First-principles data

DFT (PBEsol) run on Hf2CAs in #194, +2% (0001) biaxial strain finished: density of states within about 0.2 eV of the Fermi energy = 0.485 states/eV per atom, strain energy = 9.147 meV per atom, average of the two in-plane principal stresses (tension taken as positive) = 5.126 GPa
SevenNet-l3i5 (machine-learned potential) run on Nb-Cu compound NbCu in #129 (remark: doubtful: the cell is unstable against strain in DFT) finished: B0 = 155 GPa
BEEF-vdW run on Co-Cu-Al compound CoCu6Al7 in #10 finished: formation energy = -0.23 eV/atom
DFT-LDA run on Lu4NO3 in Pm-3m finished: computed band gap = 0.00 eV